Calculated properties

[MACE-MPA-0 (machine-learned potential)] CdZn3Se2Te2 [#6] (remark: without LO-TO splitting): highest optical phonon frequency at Γ = 196 cm-1
[MACE-MPA-0 (machine-learned potential)] LaPdBiSb [#129], using the LaAgBiSb cell parameters: minimum optical phonon frequency ω_min at the Γ point (imaginary modes negative) = 23.75 cm-1